First-principles data

Q: What does r²SCAN give for a Re_{Mg} center in ordered Mg0.25Zn0.75Se (space group P-43m) (an ordered alloy)?
A: The Bader charge on Re for defect charge state q = +3 is 1.06 e, the Bader charge on Re for defect charge state q = +2 is 0.96 e, the Bader charge on Re for defect charge state q = +1 is 0.82 e and the Bader charge on Re for defect charge state q = 0 is 0.74 e.